Calculated properties

Task: estimate the DFT (r2SCAN) result for the recoil ejection of SiF from the surface of H-covered Si(111) (one H on each first-layer Si) after incorporating 0.9 HF units per nm² of surface (1.15 nm² cell, 0 K, initial velocity along the outward normal given to the whole SiF unit, which is anchored by 3 Si-Si bonds and whose Si sits 1.63 Å below the top atom).
Answer: mean length of its Si-Si bonds to the surface (before the kick) 2.38 Å, Si-F bond length within the group (before the kick) 1.63 Å and Q_Bader(group) before recoil -0.11 e